Simulation summary

Within r2SCAN+rVV10, SiF₄ on the bare molybdenum (110) surface (undissociated, 0.89 molecules/nm²) (remark: at best metastable, as a reacted form is lower in r2SCAN+rVV10) is found to have a d_min(F_ads-Mo_surf) of 2.19 Å and a largest Si-F bond length change upon adsorption of 0.176 Å.